| crystal | symmetry | functional | lightness in the CIE L*a*b* color space | a* coordinate in CIELAB color space | b* value | CIELAB chroma C* |
|---|---|---|---|---|---|---|
| Pd6InTe2 | P-62m | r²SCAN | 80 | 1 | 3 | 3 |